Computed values

crystal	space group	method	lowest optical phonon at the zone centre (negative if imaginary) [cm⁻¹]
rhombohedral GeSi3C	R-3m, #166	DFT-PBEsol	70.41
monoclinic CdPb4Te5	C2/m, #12	MACE-MPA-0 (machine-learned potential)	26.89
hexagonal ZnRbP	P63/mmc, #194	PET-OMat-S (machine-learned potential)	48.96
tetragonal Al2Rh3Mo	P4/mmm, #123	DFT-PBEsol	116.5
MoPd2Ge3	Pmc21	PET-OMat-S (machine-learned potential)	81.61
tetragonal CuAu2Ti	P4/mmm, #123	DFT-PBEsol	83.15
orthorhombic Al2Mn3B2	Cmmm, #65	PET-OMat-S (machine-learned potential)	149.0
Sr5Ca2	C2/m	PET-OMAD-S (machine-learned potential)	48.56
tetragonal IrMg2Si2	P4/mbm, #127	DFT-PBEsol	54.48
cubic SnRhRuY	F-43m, #216	DFT-PBEsol	161.8
tetragonal Y2Ge3N4O3	P-421m, #113	DFT-PBEsol	41.28
monoclinic Cu3Ni2Y2	C2/m, #12	SevenNet-l3i5 (machine-learned potential)	57.18
Fe3Ga2	R-3m	MACE-MPA-0 (machine-learned potential)	92.37
hexagonal Sn2Ni4YLa	P-6m2, #187	PET-OMat-S (machine-learned potential)	76.99
tetragonal Pd2ZrHf3	P4mm, #99	PET-OMAD-S (machine-learned potential)	61.20
tetragonal IrFe5	P4/mmm, #123	PET-OMat-S (machine-learned potential)	107.0
monoclinic Ag2GeTe3	Cc, #9	DFT-PBEsol	22.07
KRuO3	P21/c	MACE-MPA-0 (machine-learned potential)	33.41
monoclinic ZnHg4CdS6	Cm, #8	PET-OMat-S (machine-learned potential)	26.36
orthorhombic GaIr2YCa	Imm2, #44	PET-OMAD-S (machine-learned potential)	87.81
Zr3S	Cmcm	DFT-PBEsol	96.48
orthorhombic GaInSe2	Pmm2, #25	rVV10	16.98
monoclinic PdCo4Mn	P2/m, #10	DFT-PBEsol	94.42
hexagonal InNi3Mg2	P63/mmc, #194	MACE-MPA-0 (machine-learned potential)	65.26